## K₂CoMnO₄ in P4mm, no. 99
r2SCAN results
magnetic moment: 0.5 μB/atom

## Fe₄(OH)₃Cl₅ in P1, no. 1
r2SCAN results
formation energy: -1.1 eV/atom

## CrMnCo₄Si₂ in P4/mmm, no. 123
PBE results
density: 7.41 g/cm³
energy above competing phases: 14 meV/atom
cohesive energy: 5.02 eV/atom
states at Fermi level: 0.39 per eV per atom

## NaSmAu₄ in F4̄3m, no. 216
r2SCAN results
density: 12.99 g/cm³
states at Fermi level: 0.46 per eV per atom

## K₃Ni₄Cr₂F₁₈ in C2, no. 5
r2SCAN+U+rVV10 results
remark: the magnetic order is undecided
largest atomic moment: 2.41 μB
magnetisation: 0.27 T
lead of parallel spins over the best other order: -2 meV per magnetic atom

## TlY2F7 in Cmmm
r2SCAN results
electronic permittivity by r2SCAN: 2.41

## KNaMgTe₂ in Ima2, no. 46
PBE results
bulk modulus: 17 GPa

## Sb2S3 in Cm
r2SCAN+rVV10 results
theoretical least direct gap: 1.17 eV
experimental value: Sb2S3 (Pnma): smallest direct gap 1.72 eV (single crystal, optical absorption)